Computed values

RPBE//r2SCAN+rVV10 predicts that the etch step (*N)2SiF2 + HF(g) → (*N)SiF3 + *NH (HF breaking the Si-N back bond; once the site has reacted with 1 HF; the site also has a dative bond to *NH2) on (0001) face of beta-Si₃N₄ bearing 6.0 fluorine atoms and 6.0 NH groups per square nanometer (supercell cross-section 1.50 nm²) (remark: r2SCAN+rVV10 missed its lab check on barriers; other bonds change too) has a reverse barrier height of 2.81 eV.
DFT-HSE06 gives an O vacancy near the interface of amorphous SiO2 on amorphous InGaZnO4 (model 2) (2.1 Å into the amorphous InGaZnO4 from interface 2, total charge 0, reaction: the O vacancy + H2 → 2 H on its cations) (remark: one path at one site in one model; the H2 is bound to the site; not checked against measurements) a reverse reaction barrier of 1.25 eV.
rev-vdW-DF2//r2SCAN+rVV10 predicts that the reaction SiCl4 → SiCl3* + Cl* (dissociative adsorption) on unpassivated Mo(110) surface (periodic surface cell, 1.12 nm²) (remark: r2SCAN+rVV10 missed its lab check on barriers; other bonds change too) has an activation energy of the reverse reaction of 4.99 eV.
r2SCAN+rVV10 predicts that missing O atom near the interface of amorphous HfO₂ with amorphous In₂O₃ (6.5 Å into the amorphous In2O3 from interface 1, total charge 0, reaction: the O vacancy + H2 → 2 H on its cations) (remark: one path at one site in one model; more than one step, with one saddle converged; not checked against measurements) has a reverse reaction barrier of 0.71 eV.
RPBE predicts that an O vacancy near the SiO₂/Si₀.₇₅Ge₀.₂₅(001) interface, Si₀.₇₅Ge₀.₂₅ coherently strained to Si (2.0 Å into the amorphous SiO2 from interface 1, total charge 0, reaction: Si-Si + H2 → Si-H + H-Si) (remark: one path at one site in one model; may include a change elsewhere in the stack; not checked against measurements) has a reverse reaction barrier of 2.14 eV.
RPBE gives an As DB [one Al, one Ga, one In back-bonded] near the Al2O3/As-terminated In0.5Ga0.5As(001) interface (1.0 Å into the In0.5Ga0.5As from interface 2, the lower As-terminated (001) face of In0.5Ga0.5As against Al2O3, total charge 0, reaction: As-H + H2O → As-OH + H2) (remark: one path at one site in one model; an end point may not be fully relaxed; the end is hardly a minimum; more than one step, with one saddle converged; not checked against measurements) a reverse reaction barrier of 0.01 eV.
RPBE predicts that a regular Al-O bond near the interface of amorphous Al2O3 on amorphous InGaZn4O7 (2.9 Å into the amorphous Al2O3 from interface 1, total charge 0, reaction: Al-O + H2 → Al-H + H-O) (remark: one path at one site in one model; not checked against measurements) has a reverse reaction barrier of 0.15 eV.
r2SCAN+rVV10 predicts that the etch step (*Si)2(*SiH)Si(OH) + HBr(g) → (*Si)2(*SiH)SiBr + H2O(g) (HBr replacing OH) on Si(100)-(2×1), with one OH and one H on each dimer, and every OH on the same side of the row (1.18 nm² cell) (remark: this method missed its lab check on barriers; a higher saddle may lie on the way; the saddle covers only a later part of the step; the saddle covers only part of the step) has an E_TS − E_products(ads) of 0.64 eV.